First-principles data

compound  space group  theory  remark  alloy formation enthalpy from the P2/m parent compounds Ge₃SiO₈ and Sn₃SiO₈ [meV/atom]
Sn₂GeSiO₈  #10  BLYP  doubtful: it includes the strain energy of another functional's geometry  23.79
SnGe2SiO8  Pm  rVV10  doubtful: it includes the strain energy of another functional's geometry  22.97